The initial uptake of trimethylindium with no inhibitor on bare Mo(110) versus amorphous SiO2 with 4.1 OH per nm² (precursor at 10 Pa) was studied in transition-state theory on r2SCAN+rVV10 (no better than guessing on published processes) (remark: this method missed its lab check on sticking probabilities; first steps on ideal surfaces, not a film's selectivity; one patch of a glass that a learned potential made; the slab has a lower form; this approach missed its lab check on selectivity; uptake on Mo(110) may be too high), where its lg of the substrate-to-substrate uptake rate ratio, Mo(110) divided by SiO2, T = 150 °C equals 0.0, its lg of the substrate-to-substrate uptake rate ratio, Mo(110) divided by SiO2, T = 250 °C equals 0.1 and its lg of the substrate-to-substrate uptake rate ratio, Mo(110) divided by SiO2, T = 350 °C equals 0.4.